1. Ba₂Zn₂Sb₂O in No. 194: r2SCAN+rVV10 absolute value of the nuclear quadrupole coupling constant of antimony 252 MHz, frequency of the uppermost Sb NQR line 75.7 MHz, Vzz at the O nucleus 9.95 ×10²¹ V/m², ηQ(O) 0.00, absolute value of the nuclear quadrupole coupling constant of oxygen 6.16 MHz, frequency of the uppermost O NQR line 1.85 MHz
2. TiVPt₂ in No. 123: DFT-r2SCAN absolute value of the nuclear quadrupole coupling constant of vanadium 3.21 MHz, frequency of the uppermost V NQR line 0.681 MHz